Simulation summary

r2SCAN+rVV10 gives a neutral S atom on Si's site in clean Si(111)-2×2 with adatoms (1.54 nm² cell) (remark: includes a rearrangement of the surface; the dopant has lost some of that site's bonds) a mean length of the S atom's bonds to the host (in an adatom's place) of 2.52 Å.
r2SCAN+rVV10 gives a neutral S atom on N's site in H-precovered GaN(000-1) (H on three top atoms in four, 1.05 nm² cell) (remark: includes a rearrangement of the surface; its electronic state is in doubt; the polar slab has an unscreened field) a mean length of the S atom's bonds to the host (in the top atomic layer (a covered site)) of 2.29 Å.